{"formula": "β-Si₃N₄(0001) (6.0 NH₂/nm², 6.0 NH/nm²)", "case": "surface N atom (bonded to 2 H and Si, and to Hf of the adsorbate; 0.1 Å above the adsorbate-free surface's top heavy atom) beside the adsorbed product of the step N-Hf(NH2)2(NEtMe)* + NH3 → N-Hf(NH2)3* + HNEtMe (earlier: Hf(NEtMe)4 binds at N-H and loses NEtMe as HNEtMe, then NH3 replaces the grafted group's NEtMe with NH2, releasing HNEtMe (twice)), coverage 0.67 per nm²", "xc": "r2SCAN ΔSCF on r2SCAN+rVV10 geometries", "remark": "its lab check passed, but had no case like this; the product may have lower forms", "N 1s core-electron binding energy (CEBE) from the adsorbate-free substrate's vacuum level on a scale anchored to one measured line [eV]": 402.73, "N 1s core-level shift with respect to the substrate line [eV]": 2.31, "N 1s core-level shift excluding final-state screening, relative to the same line of the substrate [eV]": 1.50, "relaxation contribution to the N 1s chemical shift with respect to the substrate peak [eV]": 0.81}